| Formula | Space group | System | lab value | Functional | Remark | Result |
|---|---|---|---|---|---|---|
| SrGa2O4 | Pnma | - | - | r2SCAN | - | lattice thermal conductivity κ_a at 600 K from r2SCAN BTE calculations 2.53 W/(m K); κ_ph(600 K) parallel to b from the Peierls–Boltzmann equation at the r²SCAN level 3.85 W/(m K); c-axis lattice thermal conductivity at 600 K from the Boltzmann transport equation with r2SCAN 2.23 W/(m K); mean free path above which phonons carry half of the heat at 600 K (Boltzmann transport, r²SCAN) 7.2 nm; mean κ_lat at 600 K with no phonon–isotope scattering (r2SCAN phonon BTE) 2.88 W/(m K); τ_4ph⁻¹/τ_tot⁻¹ for heat-carrying modes (r2SCAN-BTE, T = 600 K) 8.5 % |
| AlO(OH) | Pmn21 | - | AlO(OH) (boehmite, Cmcm): formation enthalpy -995.5 kJ/mol (298.15 K) | r2SCAN | - | formation energy -2.5 eV atom⁻¹ |
| BaSeO4 | Pnma | - | - | HSE06+D3 | - | calculated minimum direct band gap 6.43 eV; calculated band-gap energy (incl. SOC) 6.39 eV; density 5.03 g/cm^3; formation energy with respect to competing phases -145 meV atom⁻¹ |
| Ag2HgGeSeS3 | Pmn21 | - | - | r2SCAN+rVV10 | - | net magnetic moment μ 0.0 μB/atom |
| C54 TiSi2 | Fddd | (1 1 1) surface plane | TiSi2 (Fddd): work function 4 eV (approximate mid-value of reported values) | r2SCAN | - | work function 4.5 eV |
| Zr3Au2Al | Fd-3m | - | - | G0W0 from r2SCAN | - | hot-electron lifetime at 2 eV (G0W0) 3.0 fs; single-shot GW inelastic MFP of excited electrons at 2 eV 0.8 nm; single-shot GW inelastic MFP of excited electrons at 5 eV 0.25 nm; τ_h at 2 eV (G₀W₀) 2.9 fs; hole IMFP at 2 eV (G0W0) 0.8 nm |
| SrSb3O6 | R-3 | - | - | r2SCAN | only rough, in a semimetal | ratio of the second-largest to the largest principal plasma energy 0.41 |
| SrSCl | Immm | - | - | perturbation theory (r2SCAN+U) | - | ion-clamped dielectric constant passed to AMSET 3.3 |